Simulation summary

## BiIn2SbTe6, 2D form, -2% uniaxial strain along a shortest lattice vector
SCAN results
ionization potential: 5.27 eV

## S5SeZr3, 2D form
PBE results
ionization potential: 6.20 eV